compound & system & theory & shortest Mo–O bond length [Å] & maximum Mo–O bond length [Å] & minimum bond distance r_min(Mo–Mo) [Å] & max. Mo-Mo bond distance [Å] & bond length between surface Mo and adsorbate C [Å] \\
\hline
0.5 ML O(3-fold hollow)/Mo(110)-(2×1) & surface Mo atom (bonded to 2 O and 10 Mo, and to C of the adsorbate; 1.0 Å below the adsorbate-free surface's top heavy atom; one of 2 alike) beside intact adsorbed CoCp(CO)2, at a coverage of 0.89/nm² & r2SCAN+rVV10 & 2.07 & 2.08 & 2.63 & 3.32 & 2.30 \\